Calculated properties

We ran PBEsol on a (110)-oriented film of TiFe₂Rh (thickness t ≈ 8 Å) (remark: doubtful) and found that its magnetization M is 1.1 μB/atom. When a (101̄0)-oriented trigonal MnNi₃Ga₂ surface (P3̄m1, trigonal) (3.5 Å thick film) is calculated with LDA, the magnetization M is 0.7 μB/atom. When the (11-20) surface of Ir2Co5 (R-3m) (6.5 Å film) is calculated with PBEsol, the magnetization M is 1.3 μB/atom. We ran HSE06+D3(BJ) on an atomically thin sheet of orthorhombic Cr₂Te₂BrI (Pmm2, orthorhombic) (1-layer-thick film) and found that its magnetization M is 1.0 μB/atom. When a (1 0 0)-oriented tetragonal W₂Cr surface (I4/mmm, tetragonal) (7.6 Å thick film) is calculated with r2SCAN, the magnetization M is 0.5 μB/atom. We ran r2SCAN on cubic NaBa₂RuO₆ (Fm3̄m, cubic) and found that its magnetization M is 0.1 μB/atom. When a (1 1 0)-oriented tetragonal Fe₅PtPd₃Ni surface (P4mm, tetragonal) (7.5 Å thick film) is calculated with HSE03, the magnetization M is 1.9 μB/atom. We ran HSEsol on a (1 0 0)-oriented tetragonal BaMn₂Ge₂ surface (I4/mmm, tetragonal) (6.0 Å thick film) and found that its magnetization M is 1.2 μB/atom.